DFT results

## BaRhSiN (P4/nmm)
DFT (r2SCAN) results
energy of formation: -1.11 eV per atom

## SrCa2Al6 (P6/mmm)
DFT (r2SCAN) results
energy of formation: -0.26 eV per atom

## Y4AsS3 (Pm-3m)
DFT (r2SCAN) results
energy of formation: -2.17 eV per atom

## LiAg3Ru2O6 (C2/m)
DFT (r2SCAN) results
energy of formation: -0.96 eV per atom